MnFeSe2 [I-42d]
functional: r²SCAN
highest magnetic moment on any atom: 4.21 μB
spontaneous magnetization: 0.12 T
E(lowest non-FM order) − E(FM): -184 meV per magnetic atom

Mn2Ag [I4/mmm]
functional: r²SCAN
volume: 15.7 Å3/atom